First-principles data

Crystal & Space group & System & Functional & Result \\
\hline
Ge2 Si3 & Cm, monoclinic & - & CHGNet 0.3.0 (machine-learned potential) & volume 21.7 A^3/atom \\
Bi2 Se2 Te1 & - & freestanding sheet, under an in-plane biaxial strain of +2% & HSE06@PBE & computed bandgap 1.47 eV \\
Ag5 Cu1 Sn6 & P-3m1, trigonal & -1.5% biaxial strain parallel to (0001), zero out-of-plane strain & vdW-DF-cx & mean density of states in a window of roughly ±0.4 eV centred on E$_F$ 0.348 states/eV per atom; average in-plane stress (σ$_{xx}$ + σ$_{yy}$)/2 (tensile > 0) -2.724 GPa \\
Se2 Te3 Zn5 & R3m, rhombohedral & - & PET-MAD-S 1.6 (machine-learned potential) & formation energy from the elements -0.68 eV per atom \\